Computed values

Mn2FePd6 (Fmmm), +4.5% shear strain between [100] and [010] by WC (remark: not the ground state) -> N(E) within ~0.2 eV of E$_{F}$ 0.850 states/eV per atom, spin polarization near the Fermi level -27.37 %, largest local spin magnetic moment μ$_{spin}$ 3.627 μB